Calculated properties

Formula, Space group, System, Theory, Surface energy σ [J m-2]
NaUO₂(BO₃), #57, "(101) slab, 2 O (out of NaO₃) termination above O (out of OB), B (out of OB), NaO (out of NaO₃) and U", DFT (r2SCAN), 0.59
Y6RuRh5, Cmmm, "(021) surface, ending in half a plane of Rh over Y, Rh, Y, Rh, Y and Ru", DFT (r2SCAN), 1.63
Ag₆SiF₁₂ (0001), #148, 3 F termination above 3 F and 3 Ag, DFT (r2SCAN), 0.21
Sr2PtIn2, C2/m, "(20-1) surface, ending in Sr over Sr and In", DFT (r2SCAN), 0.46
GeP₃ (10-14), #166, 2 P termination above P, DFT (r2SCAN), 0.35
Sr₅YSe₆ (10-1), #12, Se termination above Sr₅YSe₄, r²SCAN+rVV10, 0.56
FeCr₂S₄ (100), #12, half a plane of Fe termination above 2 S, DFT (r2SCAN), 0.68
CaGa₂As₂ (0001), #194, Ga termination above As, DFT (r2SCAN), 1.03
Aurivillius-phase SrBi₂Ta₂O₉ (110), #36, O termination above BiO and TaO, DFT (r2SCAN), 1.15
RbLi₆(BO₃)₂F (031), #62, 2 Li termination above Rb, DFT (r2SCAN), 0.71
paracostibite (CoSbS), -, "(001) slab, S termination above Co", DFT (r2SCAN), 0.79
CrPSe₃ (001), #11, PSe termination above 2 Se, r²SCAN+rVV10, 0.16
Cs2Li3GaO4, Ibam, "(011) surface, ending in Li over O", DFT (r2SCAN), 0.63
La2Sc2Sn2O, I4/mmm, "(101) surface, ending in half a plane of ScO over La", DFT (r2SCAN), 1.19
Sr₃HfTi₂O₉ (10-10), #164, "half a plane of O termination above SrTiO, 2 O and SrHfO", DFT (r2SCAN), 1.14
Mn₅SiB₂ (001), #140, half a plane of Si termination above 2 Mn, DFT (r2SCAN), 2.12
Sm₃Ru (001), #62, Ru termination above Sm, DFT (r2SCAN), 1.11
CaB₂C₂ (001), #140, half a plane of Ca termination above B₂C₂, DFT (r2SCAN), 1.39
Sr2ZnGe2O7, P-421m, "(101) surface, ending in O (out of GeO) over Sr, O, O, Ge (out of GeO) and O", DFT (r2SCAN), 0.90
SrBiS₂F (112), #129, SrS termination above Bi, r²SCAN+rVV10, 0.57
PdSe (001), #84, half a plane of Pd termination above 2 Se, DFT (r2SCAN), 0.90
8H-ZnS (21-30), -, ZnS (out of Zn₃S₃) termination above Zn₂S₂ (out of Zn₃S₃) and Zn₂S₂, DFT (r2SCAN), 0.64
perovskite LaInO₃ (001), -, 2 O termination above O, DFT (r2SCAN), 1.27
Ba₂ZnSe₃ (101), #62, half a plane of Zn termination above 2 Se, r²SCAN+rVV10, 0.67